Calculations on CH3Cl(ads) → CH3(ads) + Cl(ads) on the Mo(321) surface with rev-vdW-DF2 (remark: this method missed its lab check) yield an activation barrier relative to the adsorbed reactant of 0.18 eV and a transition-state energy referenced to the vapour-phase reactant of -0.70 eV.